- trigonal NaGeIO6 (P312): r2SCAN calculated energy gap 3.33 eV
- hexagonal LiPbLuF6 (lithium lead lutetium fluoride) (P-6): HSE06 calculated energy gap 5.58 eV
- tetragonal (PH4)(HS) (P4/nmm): HSE06 calculated energy gap 3.98 eV
- monoclinic LaBiF6 (lanthanum bismuth fluoride) (Pm): HSE06 calculated energy gap 6.52 eV
- Rb2AgBiI6 (P-3m1): HSE06 calculated energy gap 2.68 eV
- perovskite calcium stannate: r²SCANh calculated energy gap 4.18 eV; vs measured: band gap 4.4 eV (orthorhombic perovskite)
- trigonal Li2Ba2AcN3 (lithium barium actinium nitride) (P3m1): rev-vdW-DF2 calculated energy gap 0.00 eV
- monoclinic K2VAsO5 (Pm): HSE06 calculated energy gap 2.66 eV
- rhombohedral RbLuO2 (rubidium lutetium oxide) (R-3m): HSE06 calculated energy gap 5.03 eV
- Hg2As2PBr (C2/c): HSE06 calculated energy gap 1.52 eV
- tetragonal Na2SrP4O12 (I-4): HSE06 calculated energy gap 7.36 eV
- orthorhombic intermetallic CaMgPt (Pnma): r2SCAN calculated energy gap 0.00 eV